First-principles data

At the dielectric-dependent PBE0 level, the 4H-SiC/Al0.6Hf0.4O1.46N0.16 interface (remark: a learned potential made the glass) shows a theoretical insulator gap of 6.11 eV.